clean Al(100) surface after addition of 6.3 O/nm², recoil ejection of O from the surface, 11.14 eV O recoil perpendicular to and away from the surface, outermost site, 3 O–Al surface bonds, cell area 1.27 nm², 0 K, one run by r2SCAN molecular dynamics -> normal kinetic energy of the O atom at 53.33 fs 1.46 eV, normal kinetic energy of the O atom at 66.39 fs 1.29 eV